DFT results

[HSE06+D3(BJ)] ZrTi2SnS8 (space group P2/m, #10), +0.75% (001) biaxial strain: computed smallest direct gap = 1.223 eV
[DD-r2SCANH] InMoO4F (space group C2/m): computed smallest direct gap = 7.484 eV
[HSE06+D3] Ca2Ga2Se5 (space group P-3m1): computed smallest direct gap = 0.887 eV
[PBEsol] trigonal lithium niobate, +0.5% (11-20) biaxial strain: computed smallest direct gap = 3.492 eV [lab value: unstrained LiNbO3 (R3c): smallest direct gap = 3.8 eV (single crystal, optical absorption)]
[M05] B2CTe (space group I-42d, #122): computed smallest direct gap = 1.458 eV
[DD-RSH-CAM] ordered BeS0.5Te0.5 (space group I-42d, #122): computed smallest direct gap = 3.309 eV
[HSE06] HgZn7Te8 (space group P3m1): computed smallest direct gap = 1.395 eV
[PBEsol] ordered Al0.5Ga0.5N (space group Pmc21, #26): computed smallest direct gap = 2.961 eV
[PBE0-1/3] Sr5S4Se (space group C2/m): computed smallest direct gap = 4.889 eV
[WC] Zr3SSe5 (space group P3m1, #156), P = 2 GPa (remark: doubtful: the gap is so narrow that the bands may be crossed or inverted): computed smallest direct gap = 0.749 eV
[HSE06] PbHg4Te5 (space group Imm2, #44): computed smallest direct gap = 1.154 eV
[r2SCAN+D3(BJ)] BeZn2Se3 (space group P3m1, #156): computed smallest direct gap = 2.487 eV
[PBEsol] Bi2S2Se (space group Immm, #71): computed smallest direct gap = 0.828 eV
[HSE06] AgGaCl3Br (space group P1), +2% uniaxial strain along [100], other dimensions held: computed smallest direct gap = 4.750 eV
[revPBE0+SOC] Rb4Pt2S2TeSe (space group Cm, #8): computed smallest direct gap = 3.154 eV
[BEEF-vdW] Al3B2As5 (space group Imm2, #44): computed smallest direct gap = 0.963 eV